According to r2SCAN meta-GGA, Mo4RuAl6B4 (Immm) (spin-orbit: if heavy) has a resistivity at 300 K of a square wire 8 nm wide in r2SCAN, with any correction for spin-orbit coupling of 30.3 μΩ cm. According to r2SCAN meta-GGA, Sc3MgO (Pm-3m) (spin-orbit: if heavy) has a resistivity at 300 K of a square wire 8 nm wide in r2SCAN, with any correction for spin-orbit coupling of 57.1 μΩ cm. At the r2SCAN meta-GGA level, MgBeBN (P-3m1) (spin-orbit: if heavy) shows a resistivity at 300 K of a square wire 8 nm wide in r2SCAN, with any correction for spin-orbit coupling of 52.4 μΩ cm. According to r2SCAN meta-GGA, ScTi2B6 (P6/mmm) (spin-orbit: if heavy) has a resistivity at 300 K of a square wire 8 nm wide in r2SCAN, with any correction for spin-orbit coupling of 20.6 μΩ cm. At the r2SCAN meta-GGA level, Sc4Si3Se (Cmcm) (spin-orbit: if heavy) shows a resistivity at 300 K of a square wire 8 nm wide in r2SCAN, with any correction for spin-orbit coupling of 19.6 μΩ cm. At the r2SCAN meta-GGA level, Zr3Al3N (Fd-3m) shows a resistivity at 300 K of a square wire 8 nm wide in r2SCAN, with any correction for spin-orbit coupling of 102.5 μΩ cm, a Drude lifetime of the electrons at 300 K of 11.1 fs, a phonon-limited resistivity at 77 K by Ziman's formula in r2SCAN, with any correction for spin-orbit coupling of 7.73 μΩ cm, a plasma energy in r2SCAN of 2.44 eV, a rise of the phonon-limited resistivity with temperature at 300 K in r2SCAN, with any correction for spin-orbit coupling of 0.402 % per K and a ratio of the highest to the lowest resistivity by direction in r2SCAN, with any correction for spin-orbit coupling of 1.00. At the r2SCAN meta-GGA level, Rb4O (P2/c) shows a resistivity at 300 K of a square wire 8 nm wide in r2SCAN, with any correction for spin-orbit coupling of 45.6 μΩ cm, a Drude lifetime of the electrons at 300 K in r2SCAN, with any correction for spin-orbit coupling of 51.6 fs, a phonon-limited resistivity at 77 K by Ziman's formula in r2SCAN, with any correction for spin-orbit coupling of 3.88 μΩ cm, a plasma energy in r2SCAN, with any correction for spin-orbit coupling of 2.24 eV, a rise of the phonon-limited resistivity with temperature at 300 K in r2SCAN, with any correction for spin-orbit coupling of 0.350 % per K and a ratio of the highest to the lowest resistivity by direction of 1.94. According to r2SCAN meta-GGA, Ni2Cu3Zn4Ga (P4/mmm) (spin-orbit: if heavy) has a resistivity at 300 K of a square wire 8 nm wide in r2SCAN, with any correction for spin-orbit coupling of 14.2 μΩ cm.